Simulation summary

| compound | case | functional | remark | result |
|---|---|---|---|---|
| reaction Rh(CH2CHCHCH2)(Cp)* + H* → Rh(CH2CHCHCH2)* + CpH* on Rh(100) | - | harmonic transition-state theory on rev-vdW-DF2 | this method missed its lab check on barriers; an adsorbate's ring lies on the surface, and has nearly left its metal; the saddle is only one stage's, and another may be higher; DFT didn't follow the whole path | lg(kf/s⁻¹) at 200 °C, site-normalised, unit coverages 2.0; lg(kf/s⁻¹) at 300 °C, site-normalised, unit coverages 3.8; lg(kf/s⁻¹) at 400 °C, site-normalised, unit coverages 5.2 |
| elementary step CHNH2* + * → NH2* + CH* on Al-terminated NiAl(100) | - | harmonic transition-state theory on r2SCAN+rVV10//rev-vdW-DF2 | the same calculation in rev-vdW-DF2 missed its lab check on barriers | log10 of the forward rate constant in s⁻¹ at 200 °C 4.9; log10 of the forward rate constant in s⁻¹ at 300 °C 6.5; log10 of the forward rate constant in s⁻¹ at 400 °C 7.7; log10 of the reverse rate constant in s⁻¹ at 300 °C, per site at unit coverages -7.9 |
| reaction Al(C2H5)2(Cp)* → Al(C2H5)(Cp)* + C2H5* on Al-terminated Ni2Al3(10-11) | - | harmonic transition-state theory on r2SCAN+rVV10//rev-vdW-DF2 | the same calculation in rev-vdW-DF2 missed its lab check on barriers; an adsorbate's ring lies on the surface, and has nearly left its metal; no saddle was found on the path | log10 of the forward rate constant in s⁻¹ at 200 °C 10.0; log10 of the forward rate constant in s⁻¹ at 300 °C 10.5; log10 of the forward rate constant in s⁻¹ at 400 °C 10.8; log10 of the reverse rate constant in s⁻¹ at 300 °C, per site at unit coverages 6.0 |
| SiH3N(CH3)2(ads) → SiH2N(CH3)2(ads) + H(ads) on Si-terminated RhSi(011), MnP structure with axes b < a < c, at an Cl precoverage of 7.6 nm⁻² | A = 1.58 nm² | harmonic transition-state theory on RPBE//rev-vdW-DF2 | the layer rearranges into a higher form than its reference, and a lower one may exist; may be too fast, as any rise to the separated fragments isn't counted; the reactant is unbound in this method, so this means little | log10 of the forward rate constant in s⁻¹ at 200 °C 13.0; log10 of the forward rate constant in s⁻¹ at 300 °C 13.0; log10 of the forward rate constant in s⁻¹ at 400 °C 13.1 |
| reaction Al(Me-amd)Cl* → AlCl* + Me-amd* on Al/Cu-terminated η2-CuAl(001) (axes b < c < a) | Me-amd: N,N'-dimethylacetamidinate | harmonic transition-state theory on r2SCAN+rVV10//rev-vdW-DF2 | the same calculation in rev-vdW-DF2 missed its lab check on barriers; the saddle has no imaginary mode on a rigid slab | log10 of the forward rate constant in s⁻¹ at 200 °C 1.6; log10 of the forward rate constant in s⁻¹ at 300 °C 3.8; log10 of the forward rate constant in s⁻¹ at 400 °C 5.3; log10 of the reverse rate constant in s⁻¹ at 300 °C, per site at unit coverages 8.2 |
| elementary step SiH2Cl2* → SiH2Cl* + Cl* on the Pt-precovered (17.7 per nm²) Si-terminated PtSi(011) surface, axes b < a < c | A = 1.58 nm² | harmonic transition-state theory on rev-vdW-DF2 | this method missed its lab check on clean surfaces' barriers; an adsorbed state may be short-lived; it may split as it lands; the path may rise further; only an estimate, as no saddle converged; further bonds break past the saddle | log10 of the forward rate constant in s⁻¹ at 200 °C 11.3; log10 of the forward rate constant in s⁻¹ at 300 °C 11.5; log10 of the forward rate constant in s⁻¹ at 400 °C 11.6 |
| reaction Al(N(CH3)3)* → Al* + N(CH3)3* on Al/Cu-terminated θ-CuAl2(101) | - | harmonic transition-state theory on rev-vdW-DF2 | this method missed its lab check on barriers | log10 of the forward rate constant in s⁻¹ at 200 °C 6.3; log10 of the forward rate constant in s⁻¹ at 300 °C 7.5; log10 of the forward rate constant in s⁻¹ at 400 °C 8.4; log10 of the reverse rate constant in s⁻¹ at 300 °C, per site at unit coverages 8.5 |
| reaction SiH2Cl2* → SiH2Cl* + Cl* on Si-terminated CoSi2(111) precovered with 1.3 iPr-amd per nm² | 1.49 nm² cell, iPr-amd: N,N'-diisopropylacetamidinate | harmonic transition-state theory on r2SCAN+rVV10//rev-vdW-DF2 | the same calculation in rev-vdW-DF2 missed its lab check on clean surfaces' barriers | log10 of the forward rate constant in s⁻¹ at 200 °C 2.1; log10 of the forward rate constant in s⁻¹ at 300 °C 3.8; log10 of the forward rate constant in s⁻¹ at 400 °C 5.0; log10 of the reverse rate constant in s⁻¹ at 300 °C, per site at unit coverages -5.3; log10(reaction probability per collision from the gas) at 300 °C, site blocking by the layer ignored -9.0 |
| reaction Ti(N(CH3)2)3(Cp)* → Ti(N(CH3)2)3* + (Cp)* on Si-terminated C49-TiSi2(021) (axes a < c < b) | - | harmonic transition-state theory on optB88-vdW//rev-vdW-DF2 | the same calculation in rev-vdW-DF2 missed its lab check on barriers; only an estimate, as no saddle converged | log10 of the forward rate constant in s⁻¹ at 200 °C 4.2; log10 of the forward rate constant in s⁻¹ at 300 °C 5.8; log10 of the forward rate constant in s⁻¹ at 400 °C 6.9; log10 of the reverse rate constant in s⁻¹ at 300 °C, per site at unit coverages 1.1; log10 of the reaction probability per gas-surface collision at 300 °C -3.9 |
| the reaction CH* → C* + H* on Al-terminated D023-ZrAl3(110) | - | harmonic transition-state theory on optB88-vdW//rev-vdW-DF2 | the same calculation in rev-vdW-DF2 missed its lab check on barriers; the surface itself rearranges | log10 of the forward rate constant in s⁻¹ at 200 °C -3.0; log10 of the forward rate constant in s⁻¹ at 300 °C -0.2; log10 of the forward rate constant in s⁻¹ at 400 °C 1.8; log10 of the reverse rate constant in s⁻¹ at 300 °C, per site at unit coverages 4.7 |
| Ta(HCl)NCl3(ads) → TaNCl3(ads) + HCl(ads) on ε-TaN(10-11) (N termination) | - | harmonic transition-state theory on r2SCAN+rVV10//rev-vdW-DF2 | the same calculation in rev-vdW-DF2 missed its lab check on barriers; a reactant or product has no intact minimum | log10 of the forward rate constant in s⁻¹ at 200 °C 11.4; log10 of the forward rate constant in s⁻¹ at 300 °C 11.7; log10 of the forward rate constant in s⁻¹ at 400 °C 12.0 |
| reaction Ir(MeCp)(cod)* + O* → Ir(cyclo[CH2CH2CHCHCH2CHCHCH])(MeCp)* + OH* on Ir(100) | cod: 1,5-cyclooctadiene | harmonic transition-state theory on r2SCAN+rVV10//rev-vdW-DF2 | the same calculation in rev-vdW-DF2 missed its lab check on barriers | lg(kf/s⁻¹) at 200 °C, site-normalised, unit coverages 3.3; lg(kf/s⁻¹) at 300 °C, site-normalised, unit coverages 5.0; lg(kf/s⁻¹) at 400 °C, site-normalised, unit coverages 6.1 |